Task: estimate the DFT-r2SCAN result for Ca2Ni21B6 (Fm-3m).
Answer: mean atoms-in-molecules (AIM) basin volume for Ca 10.6 Å^3, mean atoms-in-molecules (AIM) basin volume for Ni 10.9 Å^3 and mean atoms-in-molecules (AIM) basin volume for B 7.3 Å^3

Q: What does r2SCAN+U give for Br6Cs2NaU (Fm-3m, no. 225)?
A: The mean atoms-in-molecules (AIM) basin volume for Cs is 43.6 Å^3, the mean atoms-in-molecules (AIM) basin volume for Na is 9.2 Å^3, the mean atoms-in-molecules (AIM) basin volume for U is 22.2 Å^3 and the mean atoms-in-molecules (AIM) basin volume for Br is 44.0 Å^3.

Q: What does DFT-r2SCAN give for Cu3Pd4Si (I4/mmm, no. 139)?
A: The mean atoms-in-molecules (AIM) basin volume for Pd is 15.4 Å^3, the mean atoms-in-molecules (AIM) basin volume for Cu is 10.8 Å^3 and the mean atoms-in-molecules (AIM) basin volume for Si is 11.2 Å^3.

Q: What does DFT-r2SCAN give for Ca2Ge3Mg3Zn3 (P-62m, no. 189)?
A: The mean atoms-in-molecules (AIM) basin volume for Ca is 15.1 Å^3, the mean atoms-in-molecules (AIM) basin volume for Mg is 7.0 Å^3, the mean atoms-in-molecules (AIM) basin volume for Zn is 22.5 Å^3 and the mean atoms-in-molecules (AIM) basin volume for Ge is 35.5 Å^3.

Q: What does DFT-r2SCAN give for NbPd2Au (Pm)?
A: The mean atoms-in-molecules (AIM) basin volume for Nb is 13.0 Å^3, the mean atoms-in-molecules (AIM) basin volume for Pd is 16.2 Å^3 and the mean atoms-in-molecules (AIM) basin volume for Au is 18.3 Å^3.

Task: estimate the r2SCAN+rVV10 result for Br6NaTl2Y (P21/c, no. 14).
Answer: mean atoms-in-molecules (AIM) basin volume for Na 9.4 Å^3, mean atoms-in-molecules (AIM) basin volume for Tl 31.7 Å^3, mean atoms-in-molecules (AIM) basin volume for Y 14.6 Å^3 and mean atoms-in-molecules (AIM) basin volume for Br 39.0 Å^3

Q: What does DFT-r2SCAN give for Ru5Sc6Sn (Immm, no. 71)?
A: The mean atoms-in-molecules (AIM) basin volume for Sc is 10.3 Å^3, the mean atoms-in-molecules (AIM) basin volume for Ru is 23.7 Å^3 and the mean atoms-in-molecules (AIM) basin volume for Sn is 25.8 Å^3.

Task: estimate the DFT-r2SCAN result for Cu2Ge2LaSc (P-3m1, no. 164).
Answer: mean atoms-in-molecules (AIM) basin volume for La 23.1 Å^3, mean atoms-in-molecules (AIM) basin volume for Sc 10.9 Å^3, mean atoms-in-molecules (AIM) basin volume for Cu 16.3 Å^3 and mean atoms-in-molecules (AIM) basin volume for Ge 23.5 Å^3